Computed values

With MACE-MPA-0 (machine-learned potential), we obtain for InBN2 [Amm2] (remark: doubtful: it includes the strain energy of another functional's geometry) a ΔH_f of 0.08 eV atom⁻¹. With r2SCAN meta-GGA, we obtain for β-Sb2Te3 (remark: doubtful: it includes the strain energy of another functional's geometry) a ΔH_f of -0.06 eV atom⁻¹. Experiment gives Sb2Te3 (rhombohedral, R-3m) a formation enthalpy of -56.5 kJ/mol (298 K). With PET-OMat-S (machine-learned potential), we obtain for cubic Li3Bi a ΔH_f of -0.53 eV atom⁻¹. When it is measured, the formation enthalpy is -234 kJ/mol. Calculations on Ca2AuGe [Amm2] with DFT (PBE) (remark: doubtful: it includes the strain energy of another functional's geometry) yield a ΔH_f of -0.65 eV atom⁻¹. With r2SCAN meta-GGA, we obtain for Ti2SiGe [Pmma] a ΔH_f of -0.45 eV atom⁻¹. Calculations on V2FeB2 [Pmc21] with DFT (PBE) yield a ΔH_f of -0.66 eV atom⁻¹. Calculations on YGa2AlN4 [Cm] with DFT-LDA (remark: doubtful: it includes the strain energy of another functional's geometry) yield a ΔH_f of -1.14 eV atom⁻¹. Calculations on SnSi7C8 [P3m1] with DFT (PBE) (remark: doubtful: it includes the strain energy of another functional's geometry) yield a ΔH_f of -0.02 eV atom⁻¹. Calculations on CdHg3S4 [P3m1] with DFT (PBE) yield a ΔH_f of -0.28 eV atom⁻¹. With vdW-DF-C09, we obtain for BaAgAs [P63/mmc] (remark: doubtful: it includes the strain energy of another functional's geometry) a ΔH_f of -0.90 eV atom⁻¹. Calculations on LiCu3In2 [P-3m1] with DFT (PBE) yield a ΔH_f of 0.07 eV atom⁻¹. With DFT (PBEsol), we obtain for Fe3PtNi8 [Pmmm] a ΔH_f of -0.10 eV atom⁻¹.